{"formula": "SrZnGa2", "sg": "Cmcm", "case": "(001) surface, 13.4 Å film", "xc": "r²SCAN", "⟨d_NN⟩ [Å]": 2.691, "geometric slab thickness excluding atomic radii [Å]": 12.07, "separation of the closest pair of atoms [Å]": 2.464}
{"formula": "intermetallic Mn6Co5Pt (001)", "sg": "Immm, orthorhombic", "case": "18.2 Å film", "xc": "SevenNet-0 (machine-learned potential)", "surface energy σ [J m⁻²]": 1.42}
{"formula": "intermetallic Rh3Pt5", "sg": "C2, monoclinic", "case": "neutral Pt vacancy (V_Pt) (next to 6 Pt and 6 Rh), 32-atom cell", "xc": "r²SCAN", "electronic density of states near the Fermi level (within about 0.4 eV) [states/eV per atom]": 1.475}
{"formula": "lanthanum cobalt copper carbide La2CoCuC", "sg": "P4/mmm, tetragonal", "case": "neutral Co vacancy (V_Co), 30-atom cell, from the pure elements", "xc": "HSE", "remark": "doubtful: it includes the strain energy of another functional's geometry", "E_form [eV]": 2.65}
{"formula": "NaSnF2Br", "sg": "P2_1/m, monoclinic", "xc": "PET-MAD-S 1.6 (machine-learned potential)", "remark": "without LO-TO splitting", "highest Γ-point phonon frequency [cm⁻¹]": 415}
{"formula": "barium strontium rhodium oxide BaSr2RhO5", "sg": "Immm, orthorhombic", "xc": "GGA-PBEsol", "remark": "doubtful", "formation enthalpy [eV per atom]": -2.24}
{"formula": "L21 TiRu2Si", "xc": "MS-PBEl", "V/N [Å^3/atom]": 13.3}
{"formula": "Ca2FeRu3Si2P2", "sg": "C2, monoclinic", "xc": "PET-OMat-S (machine-learned potential)", "bulk modulus K [GPa]": 112}
{"formula": "magnesium zinc sulfide MgZn3S4", "sg": "P-43m, cubic", "case": "Bi substitutional on S (Bi_S), 1 in 16", "xc": "HSE", "computed E_gap (HOMO-LUMO) [eV]": 1.134, "total spin moment per cell [μ_B]": 1, "maximum local spin moment [μ_B]": 0.357}
{"formula": "intermetallic ErAu4", "sg": "I4/m, tetragonal", "xc": "HSE", "remark": "doubtful: the run may have ended in a false, metastable or unconverged electronic or spin state", "electronic density of states near the Fermi level (within about 0.2 eV) [states/eV per atom]": 1.108, "spin polarisation near the Fermi level [%]": -76.35, "maximum local spin moment [μ_B]": 2.543}
{"formula": "Ga2Al2B3P7", "sg": "Cm, monoclinic", "case": "neutral P antisite on the B site (P_B) (site 3 of 3), 42-atom cell, from the pure elements", "xc": "GGA-PBEsol", "E_form [eV]": 0.87}
{"formula": "CdTiTeO6", "sg": "P312, trigonal", "xc": "OFR2", "remark": "doubtful", "direction-averaged hole mass m_h (harmonic mean) [m0]": 1.847}